Within HSE06 hybrid DFT, Cr2In3NiO6 (space group C2/m, monoclinic) (remark: not the ground state; doubtful: the reference from which the result counts may be unsound) is found to have an excess enthalpy over a mechanical mixture of R-3m InCrO2 and R-3m InNiO2 of -8.345 meV atom⁻¹. Within PET-OMat-S (machine-learned potential), AsCa2Mn4N2P (space group Amm2, orthorhombic) (remark: not the ground state) is found to have a bulk modulus B0 of 134 GPa. Within r2SCAN meta-GGA, Be2SeTe3Zn2 (space group Cm, monoclinic) is found to have an average Be-site bond length (4 nearest neighbors) of 2.417 Å. Within DFT (PBEsol), Ti8Fe2ZnCd (space group I4/mmm) (+1.5% uniaxial strain along [001], other dimensions held) is found to have a lowest ω_opt(Γ) (< 0 if imaginary) of 101.7 cm⁻¹.